1. surface-bound SiBrCH3 on silicon-terminated Mo3Si(110): RPBE//rev-vdW-DF2 (remark: the same calculation in rev-vdW-DF2 missed its lab check; some starts fell apart, so it may be short-lived) formation energy (gas-phase reference states: CH4, SiH4, HBr, H2) -0.82 eV